Simulation summary

| Formula | Symmetry | Case | Functional | Remark | ⁶⁷Zn Fermi contact parameter a [MHz] | Axial hyperfine parameter b(⁶⁷Zn) (where A∥ = a + 2b) [MHz] |
|---|---|---|---|---|---|---|
| wurtzite zinc oxide | - | zinc-site silver neighboring a vacant zinc site, charge -2, spin 1/2, about Cs symmetry, nucleus: Zn with 4 O at 1.89 to 1.99 Å, 3.19 Å from the atom with the most spin, mean of 2 alike | r2SCAN on HSE06 geometries | the isotropic part lacks core polarization | -8.10 | -1.08 |
| IGZO (InGaZnO<sub>4</sub>) | P2/m | indium-site tungsten neighboring the fluorine interstitial, Ga and Zn ordered in rows, charge +1, spin 1/2, on the In site with 6 O at a mean 2.19 Å, about Cs symmetry, nucleus: Zn with 4 O at 1.96 to 2.05 Å, 3.52 Å from the atom with the most spin, mean of 2 alike | HSE | sensitive to the k-mesh; the isotropic part lacks core polarization | 1.81 | 0.14 |